Simulation summary

| formula | symmetry | functional | direct absorption onset at α = 1 μm⁻¹ [eV] | calculated absorption onset energy minus bandgap [eV] | direct absorption onset at α = 10 μm⁻¹ [eV] | α_direct at λ = 589 nm [per μm] | ideal PCE at 0.5 μm absorber thickness (direct transitions only) [%] |
|---|---|---|---|---|---|---|---|
| MgCa3Br2Cl6 | C2/m | r2SCAN+rVV10 shifted to the HSE06 gap | 6.16 | 0.26 | 6.97 | 0.00 | 0.0 |
| CrGe2F6 | C2/c | r2SCAN+U+rVV10 shifted to the HSE06 gap | 4.45 | 0.83 | 6.00 | 0.00 | 0.1 |
| CsKH6TeO10S | P21/c | r2SCAN shifted to the HSE06 gap | 5.88 | 0.32 | 7.13 | 0.00 | 0.0 |
| Mg2TlCs3Br8 | P-3m1 | r2SCAN+rVV10 shifted to the HSE06 gap | 5.00 | 0.09 | 5.03 | 0.00 | 0.0 |